Computed values

With r2SCAN, we obtain for the Zr adatom on Si-terminated C49 ZrSi2(021) (ideal cut) (remark: this method missed its lab check on pure metals' adatoms; a lower path may exist; a lower form of the defect may exist; uses lower magnetic states in which it wasn't relaxed; another, rearranged cut of this plane is lower; this ideal face wouldn't be stable in equilibrium) a migration energy barrier transverse to [100] of 1.75 eV and a total activation energy of diffusion (E_form + E_mig), direction perpendicular to [100], stoichiometric crystal at 300 °C of 3.74 eV. With LAK on r2SCAN geometries, we obtain for an H atom (neighbours Zn at 1.86 Å (which has 3 O), In at 1.89 Å (5 O); nearest O at 2.38 and 2.48 Å) at an O vacancy holding one H (charge -1; as H on metal; the missing O was bonded to 1 In, 1 Ga and 2 Zn; nearest metals Zn at 1.4 Å, Ga at 1.6 Å, Zn at 2.3 Å, In at 2.4 Å and Ga at 3.4 Å) in amorphous In-Ga-Zn-O (In:Ga:Zn = 1:3:2) (remark: such values missed their lab check, which had only other elements; a learned potential made the glass; it may ionize in a larger cell; metals trap two of the electrons, and in HSE06 such forms are almost never as stable as charge +1) a NQCC C_Q for ²H of 0.044 MHz and a η (EFG) of 0.15. Calculations on the gas-phase dissociation Ga(NHMe)3⁺ → Ga(NHMe)2⁺ + NHMe with ωB97M-V//ωB97X-D3(BJ) (remark: not checked against measurements) yield a fragmentation energy at 0 K of 1.92 eV. Calculations on acetone adsorbed on Si(100)-(2×1), with one Cl on each dimer atom (molecularly adsorbed at 0.85 per nm²) with r2SCAN+rVV10 (remark: at best metastable, as a reacted form is lower in r2SCAN+rVV10) yield a min. nonbonded d(O···Cl), O in adsorbate, Cl in surface of 3.18 angstrom.